Computed values

Calculations on a 2D form of hafnium oxide with DFT (PBEsol) yield a calculated smallest direct gap of 3.496 eV.

With GW (G0W0 from PBE), we obtain for cubic perovskite CsCaF3 (space group Pm-3m) (+3.38% shear strain between [110] and [001]) a calculated smallest direct gap of 10.46 eV.

With DFT (PBE), we obtain for Cd4Hg2SeS5 (space group P3m1, #156) a calculated smallest direct gap of 0.286 eV.

With HSE06@PBE, we obtain for AsAl2BN4 (space group Cm, #8) (under 6 GPa pressure) a calculated smallest direct gap of 2.851 eV.

Calculations on a 2D form of Ge4Te3S (biaxial in-plane strain ε = +0.8%) with PBE0@PBE yield a calculated smallest direct gap of 2.089 eV.

Calculations on HfSnO4 (space group Cmmm, #65) (under 5 GPa pressure) with PBE0@PBE yield a calculated smallest direct gap of 5.118 eV.

Calculations on ScInO3 (space group R3c, #161) (ε_biax = -1% in the (0001) plane) with DFT-LDA yield a calculated smallest direct gap of 2.867 eV.

With HSE06 hybrid DFT, we obtain for hafnium silicate (space group P-3m1, #164) a calculated smallest direct gap of 5.335 eV.

Calculations on Cs2SnGeCl6 (space group P4/mmm, #123) with WC yield a calculated smallest direct gap of 0.222 eV.

Calculations on Rb2NaAgTi2O6 (space group C2, #5) (sheared by +6.75% between the [001] and [010] axes) with HSE03 yield a calculated smallest direct gap of 3.785 eV.

With HSE06@PBE, we obtain for WMoO6 (space group Amm2, #38) (under 6 GPa pressure) a calculated smallest direct gap of 2.914 eV.

Calculations on ZrPtS2Se2 (space group Pm) with PBE+D3(BJ) yield a calculated smallest direct gap of 0.638 eV.